r²SCAN run on brownmillerite C2A, Cd on the Al site (CdAl) (4-fold site), 1 in every 8 substituted finished: substitutional energy = 7.49 eV
optPBE-vdW run on In4GaN5 [R3m], O substituting for N (site 5 of 5), 1 in 15 (remark: doubtful: it includes the strain energy of another functional's geometry) finished: substitutional energy = -2.53 eV
r²SCAN run on Ni2GeO4 [Fd-3m], Cr substituting for Ni, 1 in 8 finished: substitutional energy = -0.99 eV
r²SCAN run on Ag3PSe4 [Pmn2_1, orthorhombic], Cr on the Ag site (CrAg) (site 2 of 2), 1 in every 12 substituted finished: substitutional energy = 0.05 eV
GGA-PBEsol run on Mn3Si [Fm-3m], Cr substituting for Si, 1 in 8 (remark: doubtful: two programs disagree under PBEsol) finished: substitutional energy = 1.38 eV
r2SCAN+rVV10 run on InSiTe3 [P-31m, trigonal], Al on the Te site (AlTe), 1 in every 18 substituted (remark: doubtful) finished: substitutional energy = 1.98 eV
HSE06+D3(BJ) run on γ-InSe [R3m], Y substituting for In (site 1 of 2), 1 in 14 (remark: doubtful: it includes the strain energy of another functional's geometry) finished: substitutional energy = -1.86 eV
HSE06+D3(BJ) run on TiZrSe3Te [Pm, monoclinic], Sb on the Te site (SbTe) (next to 2 Ti and 1 Zr), 1 in every 4 substituted finished: substitutional energy = 1.29 eV